{"compound": "Sr2LaPt2", "space_group": "R-3", "method": "r2SCAN", "density [g/cm3]": 7.97, "energy above the convex hull of competing phases [meV per atom]": 33, "cohesive energy [eV per atom]": 4.68, "density of states at the Fermi level [per eV per atom]": 0.64}
{"compound": "Hf18Si19", "space_group": "Pmma", "method": "r2SCAN", "ΔE_f [eV per atom]": -0.80}
{"compound": "K2PtC2", "space_group": "P-3m1", "method": "r2SCAN", "net magnetization [μB/atom]": 0.00}
{"compound": "ordered Rb0.875Li0.125Si", "space_group": "Pa-3", "method": "the study of doping limits (r²SCAN, against HSE06's band edges)", "n-type Fermi-level pinning position below the conduction band edge [eV]": 0.02}
{"compound": "LiGeB6", "space_group": "Cmce", "method": "r2SCAN", "density [g/cm3]": 3.31, "cohesive energy [eV per atom]": 5.49}
{"compound": "Bi4Sc4TiSn3O24", "space_group": "Cmm2", "method": "r²SCAN+rVV10", "ΔE_f [eV per atom]": -2.23}
{"compound": "Ba6BiSc(BO3)6", "space_group": "R-3", "method": "r²SCAN+rVV10", "ΔE_f [eV per atom]": -3.00}
{"compound": "Zn4Ta2O9", "space_group": "C2/c", "system": "(201) surface", "method": "r2SCAN", "remark": "perhaps lowered by a distortion", "surface energy [J/m²]": 0.93}
{"compound": "CuIn2(AsF6)F8", "space_group": "P-1", "method": "HSE06+D3", "net magnetization [μB/atom]": 0.00}
{"compound": "RuIr", "space_group": "P-6m2", "method": "r2SCAN", "calculated bandgap energy [eV]": 0.00}
{"compound": "Zr5Ge3", "space_group": "P63/mcm", "method": "r2SCAN", "mean atomic volume [Å3/atom]": 19.9}
{"compound": "Ga(OH)2F", "space_group": "P-1", "method": "r2SCAN", "CB to CB+1 separation ΔE at the CBM k-point [eV]": 4.45, "minimum energy spacing between the highest and second-highest valence bands near the band edge [eV]": 0.00, "lowest hole effective mass in any crystal direction [m_0]": 3.08, "m_h* along the heaviest direction [m_0]": 23.91, "splitting between the spin-up and spin-down valence band maxima [eV]": 0.00, "vertical energy spacing from the valence band edge to the next band below [eV]": 0.09}
{"compound": "SiAsSe", "space_group": "Pnna", "method": "r²SCAN+rVV10", "ΔE_f [eV per atom]": -0.31}
{"compound": "ordered InTe0.75Se0.25", "space_group": "P2/c", "system": "neutral missing In atom, In-rich conditions", "method": "r²SCAN+rVV10", "formation enthalpy [eV]": 0.22}
{"compound": "Ca2Nb3Ge4", "space_group": "P21/c", "method": "r2SCAN", "ΔE_f [eV per atom]": -0.57}
{"compound": "KCuGeS3", "space_group": "P2221", "method": "r2SCAN", "mean atomic volume [Å3/atom]": 21.3}
{"compound": "Cu2Ta4O11", "space_group": "C2/c", "system": "(20-1) facet", "method": "r²SCAN+U", "surface energy [J/m²]": 1.26}
{"compound": "Ni3Ge2Sb", "space_group": "Cmcm", "method": "r2SCAN", "density [g/cm3]": 8.25, "cohesive energy [eV per atom]": 4.26, "density of states at the Fermi level [per eV per atom]": 0.482}
{"compound": "CaYNiTaO6", "space_group": "Pc", "method": "r²SCAN+U", "net magnetization [μB/atom]": 0.00}
{"compound": "Zn2Al2Te5", "space_group": "C2", "method": "r²SCAN+rVV10", "density [g/cm3]": 5.06, "energy above the convex hull of competing phases [meV per atom]": 14, "cohesive energy [eV per atom]": 3.13}
{"compound": "KBiO3", "space_group": "P6322", "method": "r²SCAN+rVV10", "ΔE_f [eV per atom]": -1.33}
{"compound": "YAlI2Br4", "space_group": "P-1", "method": "r²SCAN+D4", "bulk modulus [GPa]": 8}
{"compound": "LaPt", "space_group": "P63/mmc", "method": "PBEsol", "shear modulus of elasticity [GPa]": 25, "Young's modulus (Y) [GPa]": 70}
{"compound": "K3LuH6", "space_group": "P21/c", "method": "HSE06", "calculated bandgap energy [eV]": 4.24}
{"compound": "ordered Cs1.875Li0.125PdI2Cl4", "space_group": "C2", "method": "HSEsol", "ΔE_f [eV per atom]": -1.22}
{"compound": "Sr23ZnZr4O32", "space_group": "Cm", "method": "PBE0", "net magnetization [μB/atom]": 0.00}
{"compound": "Zr2C", "space_group": "R-3m", "system": "(10-14) facet", "method": "r²SCAN+rVV10", "surface energy [J/m²]": 2.02}
{"compound": "In2(CN2)3", "space_group": "R-3c", "method": "a calculation of effective masses (r²SCAN on HSE06's structure, without spin-orbit coupling)", "vertical energy spacing from the valence band edge to the next band below [eV]": 0.11}
{"compound": "C15 NaAu2", "system": "(111) facet", "method": "r2SCAN", "surface energy [J/m²]": 0.76}
{"compound": "Li6CdGe3Te2Se4S4", "space_group": "C2", "method": "the study of doping limits (r²SCAN, against HSE06's band edges)", "p-type Fermi level limit above E_v [eV]": 1.04, "n-type Fermi-level pinning position below the conduction band edge [eV]": 1.07}
{"compound": "CdIn2SnN4", "space_group": "Pmn21", "method": "r²SCAN+rVV10", "mean atomic volume [Å3/atom]": 15.5}
{"compound": "Sc2Ti5Al13", "space_group": "P4/mmm", "method": "r2SCAN", "mean atomic volume [Å3/atom]": 16.4}